Q: What does r²SCAN give for an O vacancy in amorphous In-Sc oxide (In:Sc = 5:1) (remark: a learned potential made the glass; not checked against measurements; the RPA puts such levels lower in energy; leaves out sites that trap nothing; at some sites another trap is over 1 eV lower)?
A: The standard deviation over sites of the transition level (+2/0) is 0.50 eV, the standard deviation over sites of the transition level (+2/0, after any downhill hop at each charge) is 0.36 eV and the standard deviation over sites of the transition level (+2/0, with both charges kept at one site) is 0.30 eV.

Task: estimate the r²SCAN result for an O vacancy holding one H in amorphous In-Ge oxide (In:Ge = 5:1) (remark: a learned potential made the glass; not checked against measurements; the RPA puts such levels lower in energy; some of its traps are shallow in r2SCAN, and may ionise in a larger cell).
Answer: standard deviation over sites of the transition level (+1/-1) 0.32 eV and standard deviation over sites of the transition level (+1/-1, after any downhill hop at each charge) 0.29 eV

Task: estimate the r²SCAN result for H_i in a-In-Ti-O (In:Ti = 5:1) (remark: a learned potential made the glass; not checked against measurements; the RPA puts such levels lower in energy; single trapped electrons weren't searched, and may be lower in hybrids).
Answer: standard deviation over sites of the transition level (+1/-1, counting only the hydride at -1) 0.16 eV

Q: What does HSE06 (relaxed in HSE06) give for O_i in a-In-Ga-O (In:Ga = 3:1) (remark: a learned potential made the glass; not checked against measurements, and a related check on crystals missed)?
A: The standard deviation over sites of the transition level (0/-2) is 0.13 eV and the standard deviation over sites of the transition level above valence band (0/-1) is 0.26 eV.